Computed values

We ran rev-vdW-DF2 on CNH(ads) → CN(ads) + H(ads) on the Co(0001) surface and found that its length of the breaking N-H bond in the transition state is 1.36 angstrom, its TS imaginary mode frequency with a frozen slab (absolute value) is 1157 cm⁻¹, its Bader charge on the adsorbate in the transition state (net) is -0.69 e and its ZPE correction to E_a,fwd is -0.14 eV. When the reaction 2 NH2* → NH3* + NH* on N-terminated ε-TaN(10-11) is calculated with rev-vdW-DF2, the length of the breaking N-H bond in the transition state is 1.34 angstrom, the H-N separation at the saddle point for the nascent bond is 1.35 angstrom, the TS imaginary mode frequency with a frozen slab (absolute value) is 1440 cm⁻¹, the Bader charge on the adsorbate in the transition state (net) is -1.07 e and the ZPE correction to E_a,fwd is -0.14 eV. When the reaction HiPr-amd* → iPr-amd* + H* on Ni-terminated δ-Ni2Si(100) (axes b < a < c) (HiPr-amd: N,N'-diisopropylacetamidine, iPr-amd: N,N'-diisopropylacetamidinate) is calculated with rev-vdW-DF2, the length of the breaking N-H bond in the transition state is 1.45 angstrom, the TS imaginary mode frequency with a frozen slab (absolute value) is 1178 cm⁻¹, the Bader charge on the adsorbate in the transition state (net) is -0.23 e and the ZPE correction to E_a,fwd is -0.20 eV. We ran rev-vdW-DF2 on CHNH(ads) → HCN(ads) + H(ads) on the Ru(10-11) surface and found that its length of the breaking N-H bond in the transition state is 1.49 angstrom, its TS imaginary mode frequency with a frozen slab (absolute value) is 1162 cm⁻¹, its Bader charge on the adsorbate in the transition state (net) is -0.69 e and its ZPE correction to E_a,fwd is -0.20 eV. We ran rev-vdW-DF2 on the reaction Ti(N(CH3)2)(NH2)(Cp)* → Ti(HN(CH3)2)Cp(NH)* on N/Ti-terminated TiN(100) (remark: further bonds break past the saddle) and found that its length of the breaking N-H bond in the transition state is 1.37 angstrom, its N-H separation at the saddle point for the nascent bond is 1.32 angstrom, its TS imaginary mode frequency with a frozen slab (absolute value) is 1409 cm⁻¹, its Bader charge on the adsorbate in the transition state (net) is -0.26 e and its ZPE correction to E_a,fwd is -0.14 eV. We ran rev-vdW-DF2 on *N2H4 + *Cl → *NH2NH + *HCl on Mo(111) (remark: freeing the products takes more than this barrier; a reactant or product has no intact minimum) and found that its length of the breaking N-H bond in the transition state is 2.18 angstrom, its H-Cl separation at the saddle point for the nascent bond is 1.32 angstrom, its TS imaginary mode frequency with a frozen slab (absolute value) is 321 cm⁻¹, its Bader charge on the adsorbate in the transition state (net) is -0.59 e and its ZPE correction to E_a,fwd is -0.15 eV. We ran rev-vdW-DF2 on NH2(ads) → NH(ads) + H(ads) on the Rh(111) surface and found that its length of the breaking N-H bond in the transition state is 1.41 angstrom, its TS imaginary mode frequency with a frozen slab (absolute value) is 1095 cm⁻¹, its Bader charge on the adsorbate in the transition state (net) is -0.36 e and its ZPE correction to E_a,fwd is -0.18 eV. We ran rev-vdW-DF2 on the reaction HiPr-amd* → iPr-amd* + H* on Si-terminated CoSi2(111) (HiPr-amd: N,N'-diisopropylacetamidine, iPr-amd: N,N'-diisopropylacetamidinate) (remark: the barrier may be too low, as DFT didn't follow the whole path) and found that its length of the breaking N-H bond in the transition state is 1.59 angstrom, its TS imaginary mode frequency with a frozen slab (absolute value) is 780 cm⁻¹, its Bader charge on the adsorbate in the transition state (net) is -0.62 e and its ZPE correction to E_a,fwd is -0.24 eV. When the elementary step Mo(NH3)Br2* → Mo(HBr)(NH2)Br* on β-Mo2N(001) with Mo/N termination is calculated with rev-vdW-DF2, the length of the breaking N-H bond in the transition state is 1.98 angstrom, the Br-H separation at the saddle point for the nascent bond is 1.47 angstrom, the TS imaginary mode frequency with a frozen slab (absolute value) is 370 cm⁻¹, the Bader charge on the adsorbate in the transition state (net) is -0.40 e and the ZPE correction to E_a,fwd is -0.18 eV. We ran rev-vdW-DF2 on NH2N(ads) → NHN(ads) + H(ads) on the Ni(111) surface and found that its length of the breaking N-H bond in the transition state is 1.43 angstrom, its TS imaginary mode frequency with a frozen slab (absolute value) is 1317 cm⁻¹, its Bader charge on the adsorbate in the transition state (net) is -0.57 e and its ZPE correction to E_a,fwd is -0.20 eV. When the reaction HN(CH3)2* → N(CH3)2* + H* on Si-terminated ZrSi2(021) (axes c < a < b) is calculated with rev-vdW-DF2, the length of the breaking N-H bond in the transition state is 1.56 angstrom, the TS imaginary mode frequency with a frozen slab (absolute value) is 1114 cm⁻¹, the Bader charge on the adsorbate in the transition state (net) is -0.65 e and the ZPE correction to E_a,fwd is -0.23 eV. When loss of one H atom from adsorbed CNH to the surface, forming CN* and H*, on Si-terminated TiSi2 (C54) (111) is calculated with rev-vdW-DF2, the length of the breaking N-H bond in the transition state is 1.50 angstrom, the TS imaginary mode frequency with a frozen slab (absolute value) is 1063 cm⁻¹, the Bader charge on the adsorbate in the transition state (net) is -2.25 e and the ZPE correction to E_a,fwd is -0.20 eV. We ran rev-vdW-DF2 on CH2CNHC* dissociation to CH2CNC* + H* on the CoSi(100) surface exposing both Co and Si and found that its length of the breaking N-H bond in the transition state is 1.33 angstrom, its TS imaginary mode frequency with a frozen slab (absolute value) is 1470 cm⁻¹, its Bader charge on the adsorbate in the transition state (net) is -1.08 e and its ZPE correction to E_a,fwd is -0.18 eV. When *NH3 + *O → *NH2 + *OH on Ir(211) is calculated with rev-vdW-DF2 (remark: the barrier may be too low, as DFT didn't follow the whole path), the length of the breaking N-H bond in the transition state is 1.47 angstrom, the H-O separation at the saddle point for the nascent bond is 1.09 angstrom, the TS imaginary mode frequency with a frozen slab (absolute value) is 291 cm⁻¹, the Bader charge on the adsorbate in the transition state (net) is -0.59 e and the ZPE correction to E_a,fwd is -0.13 eV. We ran rev-vdW-DF2 on the NH2* + O* → NH* + OH* step on the (110) surface of NiAl with mixed Al/Ni termination and found that its length of the breaking N-H bond in the transition state is 1.45 angstrom, its H-O separation at the saddle point for the nascent bond is 1.16 angstrom, its TS imaginary mode frequency with a frozen slab (absolute value) is 1093 cm⁻¹, its Bader charge on the adsorbate in the transition state (net) is -2.14 e and its ZPE correction to E_a,fwd is -0.15 eV. We ran rev-vdW-DF2 on *CH2NH → *CH2N + *H on NbSi2(10-12) (Si-terminated) (remark: the surface itself rearranges) and found that its length of the breaking N-H bond in the transition state is 1.46 angstrom, its TS imaginary mode frequency with a frozen slab (absolute value) is 1318 cm⁻¹, its Bader charge on the adsorbate in the transition state (net) is -1.30 e and its ZPE correction to E_a,fwd is -0.19 eV.